| Compound | Symmetry | Method | Density [g/cm³] | Energy above competing phases [meV/atom] | Cohesive energy [eV/atom] |
|---|---|---|---|---|---|
| tetragonal LiZnAsS4 | I-4 | r2SCAN meta-GGA | 2.93 | 42 | 3.16 |